crystal & space group & experimental value & method & result \\
\hline
KCa2NpO6 & R3 & - & hybrid DFT (HSE06) & computed smallest direct band-gap energy E$_g$,dir 3.25 eV; computed E$_{gap}$ with SO coupling 2.90 eV; computed lowest direct bandgap including spin-orbit interaction 2.90 eV \\
PBr3 & Pnma & - & hybrid DFT (HSE06) & computed smallest direct band-gap energy E$_g$,dir 4.14 eV; computed E$_{gap}$ with SO coupling 3.97 eV \\
CsGa(SeO$_4$)$_2$ & C2/m & - & hybrid DFT (HSE06) & computed smallest direct band-gap energy E$_g$,dir 5.17 eV; computed E$_{gap}$ with SO coupling 5.08 eV \\
C10H8Cl2N8Zn & Cc & - & r2SCAN+rVV10 & computed smallest direct band-gap energy E$_g$,dir 3.65 eV \\
NaPtIrO4 & Imma & - & hybrid DFT (HSE06) & computed smallest direct band-gap energy E$_g$,dir 1.94 eV; computed E$_{gap}$ with SO coupling 1.78 eV; computed lowest direct bandgap including spin-orbit interaction 1.78 eV \\
BiFeO$_3$ (bismuth ferrite) & R$\bar{3}$c & - & hybrid DFT (HSE06) & computed smallest direct band-gap energy E$_g$,dir 2.68 eV; computed E$_{gap}$ with SO coupling 2.47 eV \\
KFe(CO$_3$)(PO$_4$) & P2$_1$ & - & hybrid DFT (HSE06) & computed smallest direct band-gap energy E$_g$,dir 1.38 eV \\
Ag$_2$GeTe$_3$ & Cmc2$_1$ & Ag2GeTe3 (phase not stated): band gap 0.25 eV (electrical) & hybrid DFT (HSE06) & computed smallest direct band-gap energy E$_g$,dir 0.72 eV; computed E$_{gap}$ with SO coupling 0.44 eV; computed lowest direct bandgap including spin-orbit interaction 0.45 eV \\
TlCdPuCl$_6$ & P$\bar{3}$1c & - & hybrid DFT (HSE06) & computed smallest direct band-gap energy E$_g$,dir 3.63 eV \\
zinc-blende BeS & F-43m & - & GW (G₀W₀@r2SCAN) & computed smallest direct band-gap energy E$_g$,dir 7.61 eV; spectral weight of the quasiparticle peak at the VBM 0.80; quasiparticle weight at the conduction band minimum 0.83 \\
TlBiCo$_2$Cl$_8$ & R$\bar{3}$ & - & hybrid DFT (HSE06) & computed smallest direct band-gap energy E$_g$,dir 4.00 eV; computed E$_{gap}$ with SO coupling 3.37 eV \\
cubic BaTiO3 & Pm-3m & band gap 3.41 eV (thermal gap from high-temperature equilibrium conductivity (above 600 C), conductivity minimum vs PO2) & hybrid DFT (HSE06) & computed smallest direct band-gap energy E$_g$,dir 3.30 eV; computed E$_{gap}$ with SO coupling 3.21 eV \\